Computed values

## 2H-stacked MoS2 (P63/mmc) in which fluorine substitutes for 2.08% of the sulfur atoms (impurity density 7.7×10²⁰ cm⁻³), no SOC, bulk layered, periodic neutral dopants at the undoped r2SCAN+rVV10 lattice constants, m site
r2SCAN on r2SCAN+rVV10 geometries results
remark: not checked against measurements; another form is close in energy, and other methods may prefer it
share of the conduction band edge on F: 0.7 %
spin splitting of the conduction band edge (minority minus majority): -0.015 eV